{"compound": "twofold-coordinated N with a dangling bond (bonded to two Si) near Si3N4/Al0.25Ga0.75N interfaces on polar Al0.25Ga0.75N faces", "system": "5.5 Å into the amorphous Si3N4 from interface 1, the metal face, (0001), of Al0.25Ga0.75N against Si3N4, total charge 0, reaction: N• + H2 → N-H + H", "method": "r2SCAN+rVV10", "remark": "one path at one site in one model; the released atom ends up bonded, not free; not checked against measurements", "transition-state energy relative to the isolated neutral dangling bond and gas-phase H2 [eV]": 1.02, "FS energy referenced to the separated reactants, neutral dangling bond and gas-phase H2 [eV]": -0.06, "reaction energy at infinite separation of reactants and products [eV]": -0.01}
{"compound": "a Si dangling bond (backed by three O) near the interface of SiO2 on Si(001) (model 2)", "system": "2.6 Å into the amorphous SiO2 from interface 1, total charge 0, reaction: Si• + H2 → Si-H + H", "method": "HISS", "remark": "one path at one site in one model; the same calculation in HSE06 missed its lab check", "transition-state energy relative to the isolated neutral dangling bond and gas-phase H2 [eV]": 0.71, "reaction energy at infinite separation of reactants and products [eV]": 0.20}
{"compound": "dangling bond of N3≡Ga• type near the SiO2 interface with both polar faces of GaN", "system": "0.7 Å into the GaN from interface 1, the Ga face, (0001), of GaN against SiO2, total charge 0, reaction: Ga• + H2 → Ga-H + H", "method": "HISS", "remark": "one path at one site in one model; the released atom ends up bonded, not free; more than one step, with one saddle converged; not checked against measurements", "transition-state energy relative to the isolated neutral dangling bond and gas-phase H2 [eV]": 1.19}
{"compound": "Ga3≡N• dangling bond near the Si3N4/polar GaN interfaces", "system": "0.8 Å into the GaN from interface 2, the N face, (000-1), of GaN against Si3N4, total charge 0, reaction: N• + H2 → N-H + H", "method": "RPBE", "remark": "one path at one site in one model; the released atom ends up bonded, not free; not checked against measurements", "transition-state energy relative to the isolated neutral dangling bond and gas-phase H2 [eV]": 0.94, "reaction energy at infinite separation of reactants and products [eV]": -0.06}
{"compound": "a Ge dangling bond (backed by two Ge and one Si) near the interface of SiO2 on relaxed Si0.25Ge0.75(001)", "system": "0.5 Å into the Si0.25Ge0.75 from interface 2, total charge 0, reaction: Ge• + H2 → Ge-H + H", "method": "HISS", "remark": "one path at one site in one model; the released atom ends up bonded, not free; the same calculation in HSE06 missed its lab check", "transition-state energy relative to the isolated neutral dangling bond and gas-phase H2 [eV]": 1.18, "FS energy referenced to the separated reactants, neutral dangling bond and gas-phase H2 [eV]": -0.07, "reaction energy at infinite separation of reactants and products [eV]": 1.17}
{"compound": "trivalent silicon defect bonded to three Si atoms near the interface of HfO2/SiO2 on Si(001)", "system": "0.6 Å into the Si from interface 4, the lower (001) face of Si against SiO2, total charge 0, reaction: Si• + H2 → Si-H + H", "method": "hybrid DFT (HSE06)", "remark": "one path at one site in one model; the released atom ends up bonded, not free; an end point may not be fully relaxed; more than one step, with one saddle converged; this method missed its lab check", "transition-state energy relative to the isolated neutral dangling bond and gas-phase H2 [eV]": 1.35}
{"compound": "As dangling bond (backed by two Ga and one As) near the interface of Al2O3 on As-terminated GaAs(001)", "system": "1.2 Å into the GaAs from interface 1, the upper As-terminated (001) face of GaAs against Al2O3, total charge 0, reaction: As• + H2 → As-H + H", "method": "HISS", "remark": "one path at one site in one model; the dangling bond's spin starts on another atom; a route with other bond changes is lower; the released atom ends up bonded, not free; not checked against measurements", "transition-state energy relative to the isolated neutral dangling bond and gas-phase H2 [eV]": 0.48}
{"compound": "Ge dangling bond with three Ge back-bonds in the near-interface region of Ge(001) covered by GeO2", "system": "1.5 Å into the Ge from interface 2, total charge 0, reaction: Ge• + H2 → Ge-H + H", "method": "HISS", "remark": "one path at one site in one model; the released atom ends up bonded, not free; more than one step, with one saddle converged; not checked against measurements", "transition-state energy relative to the isolated neutral dangling bond and gas-phase H2 [eV]": 1.80}
{"compound": "SiO2/Si0.5Ge0.5(001) strained to Si", "system": "Si dangling bond (backed by two Si and one Ge, a centre of the Pb family) near the interface, 0.9 Å into the Si0.5Ge0.5 from interface 1, total charge 0, reaction: Si• + H2 → Si-H + H", "method": "r2SCAN+rVV10", "remark": "one path at one site in one model; the released atom ends up bonded, not free; the same calculation in HSE06 missed its lab check", "transition-state energy relative to the isolated neutral dangling bond and gas-phase H2 [eV]": 1.11, "reaction energy at infinite separation of reactants and products [eV]": 1.22}
{"compound": "N dangling bond (backed by three Ga) near the interface of Al2O3 on Al0.25Ga0.75N(0001)", "system": "1.0 Å into the Al0.25Ga0.75N from interface 2, the N face, (000-1), of Al0.25Ga0.75N against Al2O3, total charge 0, reaction: N• + H2 → N-H + H", "method": "hybrid DFT (HSE06)", "remark": "one path at one site in one model; a doubtful saddle; no saddle lies above both ends; not checked against measurements", "transition-state energy relative to the isolated neutral dangling bond and gas-phase H2 [eV]": 0.58}